DFT results

Formula; System; Method; Remark; Binding energy (positive if bound) relative to interstitial H 5.8 Å into the amorphous Al₂O₃, Fermi level at the VBM of amorphous In₃GaZn₂O₈ [eV]; H binding energy relative to interstitial H 5.8 Å into a-Al₂O₃, positive if bound, EF at the CBM of a-In₃GaZn₂O₈ [eV]
oxygen-vacancy–hydrogen complex near the interface of an amorphous Al₂O₃ film on amorphous In₃GaZn₂O₈; z = 5.2 Å into amorphous Al₂O₃, with z = 0 at interface 1; DFT-r2SCAN; "one site in one model; a nearby site is lower; a lower state of another sort isn't counted; a lower structure may be missing; the passivant doesn't stay bonded at the defect; includes a wider rearrangement of the stack; not checked against measurements"; 0.98; 0.98